First-principles data

Zr3Pt2In3 [P-62m, no. 189] | r²SCAN | n(In 5p) per atom summed over filled states: 2.3 | occupied In 5p band centre relative to EF: -3.16 eV
CsMnTiS3 [P-1, no. 2] | r²SCAN | NV (300 K): 4.2e+20 cm^-3 | energy separation to the next valence band of the same spin: 0.07 eV | energy offset to the valence-band maximum of the other spin channel: 0.05 eV
La3MgO [Pm-3m, no. 221] | r²SCAN+rVV10 | optical reflectivity R at 450 nm: 60 % | optical reflectivity R at 550 nm: 67 % | optical reflectivity R at 633 nm: 68 % | optical reflectivity R at 650 nm: 67 %
BaSr2Pt9 [R-3m, no. 166] | r²SCAN | D(EF): 0.51 per eV per atom
CuZnP4O12 [C2/c, no. 15] | r²SCAN | rate of change of the band gap with pressure: -8.9 meV/GPa | computed dE_g/d ln V: 0.56 eV | computed change in the smallest direct energy gap per unit volumetric strain: 0.56 eV | volume dependence of the magnetic moment, ∂ln m/∂ln V: -0.11 | B: 63.0 GPa
IrZnGa2 [Cmcm, no. 63] | r²SCAN | reflection dip wavelength λ_dip: 450 nm | reflectivity at the dip: 42 %
Rb7Au4H [C2/m, no. 12] | r²SCAN | maximum ρλ over the transport axes: 64.8 ×10⁻¹⁶ Ω m²
Ba2Yb(BO3)2Cl [P21/m, no. 11] | r²SCAN | NV (300 K): 2.1e+20 cm^-3 | energy separation to the next valence band of the same spin: 0.00 eV | energy offset to the valence-band maximum of the other spin channel: 0.23 eV
GaAl2VO6 [R3, no. 146] | r²SCAN+U | total magnetic moment per atom: 0.00 μ_B/atom
ScMnRuAl [F-43m, no. 216] | r²SCAN | computed direct band gap: 0.43 eV
Pt4SnSb3 [Pmm2] | r²SCAN | imaginary part of the interband dielectric function at 0.5 eV: 100 | imaginary part of the interband dielectric function at 0.75 eV: 50 | imaginary part of the interband dielectric function at 1 eV: 37 | imaginary part of the interband dielectric function at 1.25 eV: 31 | imaginary part of the interband dielectric function at 1.5 eV: 29 | imaginary part of the interband dielectric function at 2 eV: 19
RbAcSn2Cl8 [P-1, no. 2] | r²SCAN+rVV10 | energy above the hull (EAH): 78 meV/atom | cohesive energy per atom: 3.77 eV atom⁻¹ | crystal density: 4.09 g/cm^3 | formation energy per atom including spin-orbit coupling: -1.923 eV atom⁻¹